Computed values

Formula, Case, Theory, Remark, Adsorption energy before reaction (negative if bound) [eV], Reaction energy (from the separated reactants to the separated products) [eV], "Reaction energy (from the separated reactants to the adsorbed products, before desorption) [eV]", Desorption energy of the gaseous product [eV]
"F-covered SiO2(0001) (α-quartz, 9.7 F/nm²)", "etch step (*O)SiF3 + H(g) → *O• + SiHF3(g) (H• breaking the last Si-O back bond, from the Si side; once the site has reacted with 1 HF), 1.44 nm² cell", HSE06-D3(BJ)//r2SCAN+rVV10, not checked against measurements, -0.01, 2.10, 1.70, 0.40